{"formula": "Rh(hexafluoroacetylacetonate)* + O* → Rh(CF₃C(O)CC(CF₃)O)* + OH* on Rh(100)", "case": "hfac: hexafluoroacetylacetonate", "xc": "r2SCAN+rVV10//rev-vdW-DF2", "remark": "the same calculation in rev-vdW-DF2 missed its lab check; a bond is so stretched that an adsorbate may be little more than its pieces; the barrier may be too low, as DFT didn't follow the whole path", "activation barrier with respect to the separately adsorbed reactants [eV]": 1.26}
{"formula": "surface reaction CHCCCHO(ads) + O(ads) → CHCCCO(ads) + OH(ads) on Ir(100)", "xc": "r2SCAN+rVV10//rev-vdW-DF2", "remark": "the same calculation in rev-vdW-DF2 missed its lab check", "activation barrier with respect to the separately adsorbed reactants [eV]": 1.38}
{"formula": "reaction ZrCl4* + Al* → ZrCl3* + AlCl* on Al-terminated D023-ZrAl3(110)", "xc": "RPBE//rev-vdW-DF2", "remark": "the saddle is only one stage's, and another may be higher; the barrier may be too low, as DFT didn't follow the whole path; DFT didn't follow the whole path", "activation barrier with respect to the separately adsorbed reactants [eV]": 0.99}
{"formula": "reaction Ru(EtCp)2* + O* → Ru(EtCp)* + cyclo[C(CH2CH3)CHCH(O)CHCH]* on Ru(10-11)", "xc": "optB88-vdW//rev-vdW-DF2", "remark": "the same calculation in rev-vdW-DF2 missed its lab check; only an estimate, as no saddle converged", "activation barrier with respect to the separately adsorbed reactants [eV]": 1.54}
{"formula": "reaction MoCp2Cl2* + Al(CH3)3* → MoCp2Cl* + Al(CH3)3Cl* on Mo(110)", "xc": "rev-vdW-DF2", "remark": "this method missed its lab check; the barrier may be far too high, as the path may not begin at the reactant's lowest pose; only an estimate, as no saddle converged", "activation barrier with respect to the separately adsorbed reactants [eV]": 0.50}